Compound & Symmetry & System & Method & Remark & Result \\
\hline
YTlSeTe & P-6m2 & - & PET-OMAD-S (machine-learned potential) & - & bulk modulus 38 GPa \\
In3Ga2P5 (100) & I-4m2 & 6.0 Å thin film & DFT-LDA & doubtful: it includes the strain energy of another functional's geometry & surface energy 0.9 J/m2 \\
SnSiC4N8 & P-43m & - & PET-MAD-S 1.6 (machine-learned potential) & - & highest zone-centre vibration of the computed cell 2358 cm⁻¹ \\
Yb3Si5 & P31m & In substitutional on Si (InSi) (3-fold site), substituted fraction x = 1/15 & revTPSS & doubtful & density of states within about 0.4 eV of the Fermi level 0.413 states/eV per atom \\
Ag2Zn8Ga (100) & C2/m & 6.7 Å thin film & HSE12 & - & density of states within about 0.2 eV of the Fermi level 0.225 states/eV per atom \\
Ba3Sr3Sn2PbGe3 & C2 & - & r²SCAN & - & energy of formation -0.7 eV/atom \\
BaThP2O8 & C2/c & neutral vacancy on the P sublattice (VP), cell size N_atoms = 48 & CAM-B3LYP & - & calculated gap between filled and empty levels 5.718 eV; net spin moment of the cell 1 μB; largest spin moment on one atom 0.401 μB \\
ε-Fe2N-type tungsten semicarbide & - & In substitutional on W (InW), substituted fraction x = 1/18 & GGA-PBEsol & - & density of states within about 0.4 eV of the Fermi level 0.499 states/eV per atom \\